Simulation summary

When an O-site vacancy (V_O) in hexagonal La2O3 (charge -1, spin 1/2, on the O site with 6 La at a mean 2.73 Å, about C3v symmetry, nucleus: La with 7 O at 2.31 to 2.76 Å, 3.86 Å from the atom with the most spin, mean of 3 alike) is calculated with r²SCAN on HSE06 geometries (remark: hardly checked against measurements for such a metal; this charge is never the stable one; the defect's images may have set the spin's place; the orbital term is left out, and may be large; the isotropic part lacks core polarization), the ¹³⁹La isotropic hyperfine coupling constant is 13.6 MHz and the anisotropic HF constant b of ¹³⁹La (defined by A∥ = a + 2b) is -0.35 MHz.